We ran DFT-PBEsol on cleavage along a (0001) plane doped with Sn at Co sites in Co (space group P6₃/mmc) (Γ_Sn = 4.78 nm⁻² (1 per 4 primitive 2D cells), cell charge q = 0, cleaved between atomic planes spaced by 1.98 Å) (remark: not checked against measurements) and found that its change in unrelaxed cleavage energy per Sn atom with respect to the pristine crystal is -1.36 eV, its ideal cleavage strength (rigid separation) is 30.0 GPa and its relative change in cohesive strength (peak traction) vs. the pure crystal is -17.4 %.